rocksalt MgO with 2 Sc_Mg and 2 N_O per 16 f.u., lowest arrangement found, stress-free, space group Fmmm, pseudocubic axes a ≤ b ≤ c by PBEsol on r²SCAN+rVV10 geometries (remark: not checked against measurements) → mean Born effective charge of Mg along a 2.02 e, mean Born effective charge of Mg along b 2.01 e, mean Born effective charge of Mg along c 2.01 e, mean Born effective charge of Sc along a 3.04 e, mean Born effective charge of Sc along b 3.42 e, mean Born effective charge of Sc along c 3.42 e